Simulation summary

r²SCAN gives substitutional carbon on the oxygen site (C(O)) in hexagonal La2O3 (No. 164) (charge-state-specific ground-state geometry) (remark: the supercell may bias an open shell's anisotropy; not checked against measurements) a lowest principal elastic dipole moment at charge 0 (positive sign: defect expands the lattice) of 4.5 eV, an intermediate principal elastic dipole component, charge 0 (sign convention: positive = expansive) of 4.8 eV and a P1 in the 0 charge state (elastic dipole principal values ordered P1 ≥ P2 ≥ P3, positive for dilatation of the crystal) of 7.7 eV.
HSE predicts that a vacancy–hydrogen defect pair (V(Zr)–H(i)) in O4SiZr (No. 141) (charge-state-specific ground-state geometry) (remark: not checked against measurements) has a min eig(Pij), elastic dipole tensor, q = -3, EF − E_VBM = 0 (positive for expansion) of 10.7 eV, a middle eigenvalue of the elastic dipole tensor, charge state -3, EF at the valence band maximum (positive for lattice expansion) of 12.8 eV and a largest principal value of the elastic dipole tensor in charge state -3 with the Fermi level at the VBM (positive for lattice expansion) of 21.6 eV.
HSE predicts that Mg on Hf's site next to a vacancy of O in monoclinic HfO2 (P21/c) (in its lowest form at each charge) (remark: not checked against measurements) has a min eig(Pij), elastic dipole tensor, q = -2, EF − E_VBM = 0 (positive for expansion) of -4.9 eV, a middle eigenvalue of the elastic dipole tensor, charge state -2, EF at the valence band maximum (positive for lattice expansion) of -3.0 eV and a largest principal value of the elastic dipole tensor in charge state -2 with the Fermi level at the VBM (positive for lattice expansion) of 6.1 eV.
r²SCAN gives a substitutional copper impurity (Cu(Si)) in Si (charge-state-specific ground-state geometry) (remark: the spin is unsure) a lowest principal elastic dipole moment at charge 0 (positive sign: defect expands the lattice) of -8.7 eV, an intermediate principal elastic dipole component, charge 0 (sign convention: positive = expansive) of -2.6 eV and a P1 in the 0 charge state (elastic dipole principal values ordered P1 ≥ P2 ≥ P3, positive for dilatation of the crystal) of 4.5 eV.
r²SCAN predicts that substitutional germanium on the nitrogen site (Ge(N)) in AlN (charge-state-specific ground-state geometry) (remark: not checked against measurements) has a min eig(Pij), elastic dipole tensor, q = -1, EF − E_VBM = 0 (positive for expansion) of 18.2 eV, a middle eigenvalue of the elastic dipole tensor, charge state -1, EF at the valence band maximum (positive for lattice expansion) of 31.0 eV and a largest principal value of the elastic dipole tensor in charge state -1 with the Fermi level at the VBM (positive for lattice expansion) of 31.0 eV.
DD-r2SCAN gives substitutional zirconium on the silicon site (Zr(Si)) in zincblende Si0.5Ge0.5 (ordered alloy, lowest-energy configuration for each charge state) (remark: not checked against measurements) a lowest principal elastic dipole moment at charge 0 (positive sign: defect expands the lattice) of -6.8 eV, an intermediate principal elastic dipole component, charge 0 (sign convention: positive = expansive) of 10.0 eV and a P1 in the 0 charge state (elastic dipole principal values ordered P1 ≥ P2 ≥ P3, positive for dilatation of the crystal) of 10.0 eV.
HSE predicts that interstitial Ni in alpha-Al2O3 (R-3c) (in the lowest form on its migration path) (remark: not checked against measurements) has a lowest principal elastic dipole moment at charge 0 (positive sign: defect expands the lattice) of 15.8 eV, an intermediate principal elastic dipole component, charge 0 (sign convention: positive = expansive) of 17.8 eV and a P1 in the 0 charge state (elastic dipole principal values ordered P1 ≥ P2 ≥ P3, positive for dilatation of the crystal) of 23.7 eV.
GGA-PBEsol gives the carbon interstitial (C(i)) in cubic O3Y2 (in the lowest-lying minimum on its diffusion path) (remark: a rival form or path lies close; not checked against measurements) a min eig(Pij), elastic dipole tensor, q = +4, EF − E_VBM = 0 (positive for expansion) of 12.7 eV, a middle eigenvalue of the elastic dipole tensor, charge state +4, EF at the valence band maximum (positive for lattice expansion) of 17.4 eV and a largest principal value of the elastic dipole tensor in charge state +4 with the Fermi level at the VBM (positive for lattice expansion) of 19.7 eV.
r²SCAN gives a vacancy–hydrogen defect pair (V(C)–H(i)) in 4H-CSi (charge-state-specific ground-state geometry) (remark: not checked against measurements) a lowest principal elastic dipole moment at charge 0 (positive sign: defect expands the lattice) of -11.7 eV, an intermediate principal elastic dipole component, charge 0 (sign convention: positive = expansive) of 7.7 eV and a P1 in the 0 charge state (elastic dipole principal values ordered P1 ≥ P2 ≥ P3, positive for dilatation of the crystal) of 10.7 eV.
DD-r2SCAN predicts that a tungsten–vacancy defect pair (W(In)–V(In)) in GaInO4Zn (No. 10) (cation-ordered structure, lowest-energy configuration for each charge state) (remark: the supercell may bias an open shell's anisotropy; not checked against measurements) has a min eig(Pij), elastic dipole tensor, q = -1, EF − E_VBM = 0 (positive for expansion) of -6.1 eV, a middle eigenvalue of the elastic dipole tensor, charge state -1, EF at the valence band maximum (positive for lattice expansion) of -5.2 eV and a largest principal value of the elastic dipole tensor in charge state -1 with the Fermi level at the VBM (positive for lattice expansion) of 0.7 eV.
DD-r2SCAN predicts that Ge on C's site next to O on C's site in C (Fd-3m) (in its lowest form at each charge) has a min eig(Pij), elastic dipole tensor, q = -1, EF − E_VBM = 0 (positive for expansion) of 6.2 eV, a middle eigenvalue of the elastic dipole tensor, charge state -1, EF at the valence band maximum (positive for lattice expansion) of 49.3 eV and a largest principal value of the elastic dipole tensor in charge state -1 with the Fermi level at the VBM (positive for lattice expansion) of 68.2 eV.
HSEsol predicts that a fluorine–fluorine defect pair (F(O)–F(i)) in bixbyite In2O3 (charge-state-specific ground-state geometry) (remark: not checked against measurements) has a lowest principal elastic dipole moment at charge 0 (positive sign: defect expands the lattice) of 4.0 eV, an intermediate principal elastic dipole component, charge 0 (sign convention: positive = expansive) of 9.3 eV and a P1 in the 0 charge state (elastic dipole principal values ordered P1 ≥ P2 ≥ P3, positive for dilatation of the crystal) of 10.5 eV.
r²SCAN gives Cl on O's site next to a vacancy of O in monoclinic ZrO2 (P21/c) (in the lowest form on its migration path) (remark: a rival form or path lies close; not checked against measurements) a min eig(Pij), elastic dipole tensor, q = +3, EF − E_VBM = 0 (positive for expansion) of 7.6 eV, a middle eigenvalue of the elastic dipole tensor, charge state +3, EF at the valence band maximum (positive for lattice expansion) of 11.3 eV and a largest principal value of the elastic dipole tensor in charge state +3 with the Fermi level at the VBM (positive for lattice expansion) of 17.0 eV.
r²SCAN gives substitutional rhodium on the gallium site (Rh(Ga)) in beta-Ga2O3 (charge-state-specific ground-state geometry) (remark: the supercell may bias an open shell's anisotropy; not checked against measurements) a min eig(Pij), elastic dipole tensor, q = +2, EF − E_VBM = 0 (positive for expansion) of 0.5 eV, a middle eigenvalue of the elastic dipole tensor, charge state +2, EF at the valence band maximum (positive for lattice expansion) of 3.4 eV and a largest principal value of the elastic dipole tensor in charge state +2 with the Fermi level at the VBM (positive for lattice expansion) of 4.1 eV.
r²SCAN gives the nitrogen interstitial (N(i)) in α-quartz O2Si (charge-state-specific ground-state geometry) (remark: not checked against measurements) a min eig(Pij), elastic dipole tensor, q = +1, EF − E_VBM = 0 (positive for expansion) of -0.3 eV, a middle eigenvalue of the elastic dipole tensor, charge state +1, EF at the valence band maximum (positive for lattice expansion) of 2.5 eV and a largest principal value of the elastic dipole tensor in charge state +1 with the Fermi level at the VBM (positive for lattice expansion) of 4.1 eV.